compound & space group & functional & result \\
\hline
ordered VSe$_{0.25}$S$_{1.75}$ & P6$_{3}$mc, hexagonal & r2SCAN+rVV10 & magnetic moment 0.00 μ_B/atom \\
KLaTc$_{2}$O$_{6}$ & Pmma, orthorhombic & r2SCAN+rVV10 & theoretical density 6.34 g/cm^3; decomposition energy (negative if stable) -92 meV/atom; atomization energy per atom 5.94 eV/atom \\
Tm$_{3}$AlS$_{6}$ & R-3, rhombohedral & r2SCAN & ΔE$_{f}$ -2.04 eV/atom \\
Mg$_{3}$Sc$_{2}$Si$_{3}$O$_{12}$ & I-42d, tetragonal & r2SCAN & electronic dielectric permittivity ε$_{el}$ (r2SCAN meta-GGA) 3.16 \\
Sr2CoIrO6 & I4/m & r2SCAN & maximum local moment m$_{max}$ 2.80 Bohr magnetons; volume magnetization μ$_{0M}$ 0.58 T; magnitude of the spin polarisation P at the Fermi energy 100 %; magnetic energy difference ΔE = E$_{other}$ − E$_{FM}$ (lowest-energy other order) 37.5 meV per magnetic atom \\
Y$_{2}$Zr$_{3}$Si$_{4}$ & P2$_{1}$/c, monoclinic & r2SCAN & ΔE$_{f}$ -0.94 eV/atom \\
CsTaSe$_{3}$ & Cmc2$_{1}$, orthorhombic & HSE06 & computed lowest direct bandgap 0.52 eV \\
LiAuI$_{4}$ & P2$_{1}$/c, monoclinic & HSE06+D3 & ΔE$_{f}$ -0.47 eV/atom \\
NaNiF$_{4}$ & C2, monoclinic & r2SCAN+U & theoretical density 3.52 g/cm^3; decomposition energy (negative if stable) 29 meV/atom \\
K2CuP & Cmcm & r2SCAN+rVV10 & volume per atom 25.4 Å³/atom \\
KMoO3 & Pm-3m & r2SCAN & ΔE$_{f}$ -2.23 eV/atom \\
KAu(CN)2 & R-3 & HSE06 & computed lowest direct bandgap 3.57 eV \\
KMnFeTe$_{3}$ & Cmcm, orthorhombic & r2SCAN & magnetic moment 0.00 μ_B/atom \\
Rb$_{2}$Mo$_{3}$Se$_{7}$ & P321, trigonal & r2SCAN & volume per atom 28.2 Å³/atom \\
NaAlTiO$_{4}$ & P-6, hexagonal & HSE06 & computed lowest direct bandgap 4.00 eV \\
beryllium phosphorus nitride & P2$_{1}$/m, monoclinic & PBE & theoretical density 3.14 g/cm^3; decomposition energy (negative if stable) 147 meV/atom; atomization energy per atom 5.05 eV/atom \\